Simulation summary

NbTa4 in I4/m by r2SCAN meta-GGA → phonon energy at 50% accumulation of the 77 K electrical resistivity 12 meV
SnRh6Sb in Fm-3m by r2SCAN meta-GGA → phonon energy at 50% accumulation of the 77 K electrical resistivity 15 meV
SnTa3S6 in P63/mcm by PBEsol with spin–orbit coupling → phonon energy at 50% accumulation of the 77 K electrical resistivity 15 meV
Nb5B6 in Cmmm by r2SCAN meta-GGA → phonon energy at 50% accumulation of the 77 K electrical resistivity 27 meV
Ta5Sb4 in I4/m by PBEsol with spin–orbit coupling → phonon energy at 50% accumulation of the 77 K electrical resistivity 12 meV
Sc4Bi3Te in Cmmm by PBEsol with spin–orbit coupling → phonon energy at 50% accumulation of the 77 K electrical resistivity 12 meV
GaYI in P-3m1 by PBEsol with spin–orbit coupling → phonon energy at 50% accumulation of the 77 K electrical resistivity 14 meV
SrY2Se3 in P-3m1 by r2SCAN meta-GGA → phonon energy at 50% accumulation of the 77 K electrical resistivity 10 meV